DFT results

Within r²SCAN+rVV10, a lone Mo adatom on the Si-alloyed Cu(100) surface, with Si in 25% of top-layer sites (remark: this method missed its lab check on metal adatoms; the adatom is metastable, as it's lower once it enters or rearranges the surface; functionals disagree on its spin; the added element's arrangement is assumed) is found to have an adatom adsorption energy, E_ads = E(slab+atom) − E(slab) − E(atom) of -2.760 eV.

Within B2GP-PLYP-D3(BJ)//ωB97X-D3(BJ), gaseous Si(nBu)F2 (name: butyldifluorosilicon) is found to have an electron affinity (adiabatic) of 1.53 eV.

Within PBEsol + non-self-consistent spin-orbit coupling on rescaled r²SCAN geometries, an unsupported 0.44-nm-thick nanosheet with (111) faces, made of Ir [No. 225] (thickness of 2 atomic planes) is found to have an electronic density of states at the Fermi energy, N(E_F) of 1.46 states/(eV atom).

Within HSE06 on r²SCAN geometries, an In atom (bonded to 5 O; 3.92 Å from the defect) at an O vacancy (charge 0; the missing O was bonded to 1 In, 2 Ga and 1 Zn; nearest metals Ga at 1.5 Å, In at 1.9 Å, Zn at 2.0 Å, Ga at 2.4 Å and In at 3.2 Å) in a-InGaZnO (In:Ga:Zn = 2:1:3) (remark: such values missed their lab check, which had only other elements; a learned potential made the glass) is found to have a QCC C_Q for In-115 of 315 MHz.

Within DFT (LDA), polar orthorhombic (Pca2_1) HfO2, Y on 12.5% of cation sites, Ti on 6.25% of cation sites, compensating O vacancies on 3.12% of O sites (fully relaxed, one Hf26Y4Ti2O62 special quasirandom structure (SQS), single-domain, x_1 along the long axis and x_3 along P, with P referenced to fluorite) (remark: not checked against measurements; the polar phase is strongly distorted) is found to have a stress-form piezoelectric constant (e33) of -0.65 C m⁻², a stress-form piezoelectric constant (e31) of -0.31 C m⁻², a stress-form piezoelectric constant (e32) of -0.56 C m⁻², a stress-form piezoelectric constant (e15) of 0.09 C m⁻² and a stress-form piezoelectric constant (e24) of 0.79 C m⁻².

An oxygen vacancy paired with a nitrogen-for-oxygen substitution in α-Al2O3 (lowest formation energy configuration for each q) was studied in DFT-HSE06 (remark: not checked against measurements), where its (0/+1) level relative to the valence band maximum equals 4.08 eV, its rate of change with pressure of E_T − E_V for the (+1/0) level equals -14 meV/GPa and its linear pressure coefficient of E_CBM − ε(+1/0) equals 65 meV/GPa.

The reaction HfCl4 → HfCl3* + Cl* at a full inhibitor layer of butanal (bound by butanal → C4H7O* + ½ H2; 5.6 per nm²) on bare (100) face of TiN (supercell area of 1.78 nm²) was studied in rev-vdW-DF2//r²SCAN+rVV10 (remark: not checked against measurements; an unconfirmed saddle; other bonds change too), where its transition-state energy relative to the separated reactants equals -0.17 eV and its ΔE_TS = E_TS(with inhibitor) − E_TS(without inhibitor), best site on each surface equals 1.49 eV.

An O atom (bonded to 1 In, 1 Ga and 2 Zn; 3.04 Å from the defect) at an O vacancy holding one H (charge -1; as H on metal; the missing O was bonded to 1 Ga and 3 Zn; nearest metals Ga at 1.6 Å, Zn at 1.6 Å, Ga at 2.0 Å, Ga at 3.2 Å and Ga at 3.3 Å) in a-InGaZnO (In:Ga:Zn = 1:3:2) was studied in LAK on r²SCAN geometries (remark: such values missed their lab check; a learned potential made the glass; it may ionize in a larger cell; metals trap two of the electrons, and in HSE06 such forms are almost never as stable as charge +1), where its ¹⁷O quadrupole coupling constant (C_Q) equals -2.70 MHz.

Interstitial Mo in InAl7N8 [Cm] (an ordered alloy) was studied in r²SCAN with HSE06 band edges (remark: a lower state may be missing; an unsure finite-size correction; such peaks were too low in GaN), where its PL peak position for radiative electron capture by the +3 charge state equals 2.07 eV.

Fluorine at an interstitial site paired with a fluorine-for-oxygen substitution in monoclinic HfO2 [No. 14] (charge +1, spin 1/2, on the O site with 3 Hf at a mean 2.08 Å, about C1 symmetry, nucleus: Hf with 6 O at 2.04 to 2.22 Å and 2 F at 2.22 to 2.43 Å, 2.21 Å from the atom with the most spin) was studied in DFT-HSE06 (remark: a lower, rearranged state exists; the isotropic part lacks core polarization), where its ¹⁷⁷Hf isotropic hyperfine parameter a_iso equals -8.76 MHz and its axial part (A∥ − A_iso)/2 of the ¹⁷⁷Hf hyperfine tensor equals 0.95 MHz.

Within DFT-r2SCAN, nitrogen substituting for oxygen in amorphous indium gallium zinc oxide (In:Ga:Zn = 1:2:1) (O site with Ga–O = 1.85 Å, Zn–O = 1.94 Å and In–O = 2.27 Å before defect formation) (remark: a learned potential made the glass; not checked against measurements, and a related check on crystals missed; one site in one model) is found to have a (−1/+1) level relative to the valence band maximum of 0.78 eV.

Within LAK ΔSCF on r²SCAN geometries, an In atom (with a share of the trapped electrons; neighbours O at 2.09, 2.17, 2.18, 2.21 and 2.42 Å; nearest metal Ga at 2.80 Å; 2.01 Å from the defect) at an O vacancy (charge 0; the missing O was bonded to 2 In, 1 Ga and 1 Zn; nearest metals Ga at 1.7 Å, In at 2.0 Å, In at 2.2 Å, Zn at 2.2 Å and Zn at 3.1 Å) in a-InGaZnO (In:Ga:Zn = 2:1:1) (remark: not checked against measurements; a learned potential made the glass; it may ionize in a larger cell) is found to have an In 3d core-level shift (CLS) from the mean In binding energy in the pristine film of -0.63 eV.

polar o-ZrO2 with 6.25% of the cations replaced by Mg and 3.12% of the O sites left vacant as compensation ((001)-oriented film, ε = 0% (biaxial), one Zr30Mg2O62 special quasirandom structure, monodomain, x1 along the long cell axis, x3 along P referenced to fluorite) was studied in r²SCAN+rVV10 (remark: not checked against measurements; the polar phase is strongly distorted), where its elastic stiffness coefficient c44 (Voigt notation) equals 60 GPa, its elastic stiffness coefficient c55 (Voigt notation) equals 62 GPa and its elastic stiffness coefficient c66 (Voigt notation) equals 81 GPa.

Within optB88-vdW on rev-vdW-DF2 geometries, an ordered monolayer of the thiol C12H23F3S (R-SH → RS* + H*, R = 12,12,12-trifluorododecyl, H* on a surface anion) on clean (111) facet of Cu2O (remark: this kind of calculation missed its lab check; a non-stoichiometric surface may be more stable; at one density or more, includes a rearrangement of the surface) is found to have a more stable of the coverages 2.15 and 3.23 by energy per molecule of 2.15 molecules/nm².

An O atom (of a hydroxyl; neighbours Ga at 1.84 Å (which has 4 O), Zn at 2.14 Å (5 O), In at 2.28 Å (4 O); H at 1.026 Å; 1.03 Å from the defect) at interstitial H (charge -1; as a hydroxyl; nearest metals Ga at 2.4 Å, Ga at 2.6 Å, Zn at 2.6 Å, In at 2.7 Å and In at 2.8 Å) in a-InGaZnO (In:Ga:Zn = 5:1:3) was studied in HSE06 ΔSCF on r²SCAN geometries (remark: a learned potential made the glass; it may ionize in a larger cell; metals trap two of the electrons, and in HSE06 such forms are almost never as stable as charge +1; includes a lasting rearrangement of the glass; without the cell's charged background, about 0.2 eV higher per unit of positive charge), where its O 1s core-level shift (CLS) from the mean O binding energy in the pristine film equals 1.84 eV.

Within DFT-HSE06, magnesium at an interstitial site in ordered Hf0.5Zr0.5O2 [No. 2] (atomically ordered alloy) (remark: the carriers may be the host's own; a lower state may be missing; a charge may not be stable; this method missed its lab check on levels) is found to have a zero-phonon line (ZPL) for hole capture at q = +1 of 4.77 eV, a lattice reorganization energy λ (h⁺ capture, initial q = +1) of 1.10 eV, a photoluminescence peak energy for radiative recombination of a valence-band hole with the defect in charge state +1 of 3.67 eV and an emission FWHM at 300 K for hole capture in charge state +1 of 0.68 eV.